Simulation summary

Cd₆STe₅ in C222, no. 21 by PET-OMAD-S (machine-learned potential) → Voigt–Reuss–Hill shear modulus 13.43 GPa, E_VRH 36.44 GPa, Poisson's ratio (Voigt–Reuss–Hill average) 0.357, longitudinal sound speed in the polycrystalline material 3.246 km s⁻¹, transverse elastic wave velocity in the polycrystal 1.531 km s⁻¹, Debye temperature from elastic constants 160.8 K
Na₄H₂O₂BrCl in Pm, no. 6 by LDA (remark: doubtful: it includes the strain energy of another functional's geometry) → formation enthalpy -1.68 eV atom⁻¹
ScTaN₂O in Pmc2₁, no. 26 by LDA → theoretical min. direct gap 1.868 eV
KNaBaSn in F-43m, no. 216 by GGA-PBEsol → elastic modulus C44 12.11 GPa, Poisson's ratio (Voigt–Reuss–Hill average) 0.266, longitudinal sound speed in the polycrystalline material 2.940 km s⁻¹, transverse elastic wave velocity in the polycrystal 1.660 km s⁻¹, Debye temperature from elastic constants 169.0 K